Computed values

CaYPt2Ga4 (Amm2) | r2SCAN | avg. Bader charge (Ca): 1.38 e | avg. Bader charge (Y): 1.73 e | avg. Bader charge (Pt): -1.61 e | avg. Bader charge (Ga): 0.03 e